Zr3CuZn2 (P4/mmm) was studied in r²SCAN, where its reflectance at 450 nm equals 49 %, its reflectance at 550 nm equals 54 %, its reflectance at 633 nm equals 56 % and its reflectance at 650 nm equals 56 %.
Ba2Au6AlBi (R-3m) was studied in r²SCAN, where its reflectance at 450 nm equals 54 %, its reflectance at 550 nm equals 58 %, its reflectance at 633 nm equals 56 % and its reflectance at 650 nm equals 57 %.